Computed values

Task: estimate the LDA on r2SCAN+rVV10 geometries result for an unsupported 6-cation-layer ZrO$_{2}$ (101) slab cleaved from the tetragonal P42/nmc phase (indexed on a 3.6 × 3.6 × 5.2 Å cell, with 2 H2O taken up on each face, doped with 1 Si for Zr per 45 Å² cell, dopants in the middle layers) (remark: not checked against measurements).
Answer: ΔE$_{sol}$ (reactant α-cristobalite, product m-ZrO$_{2}$) 0.789 eV per Si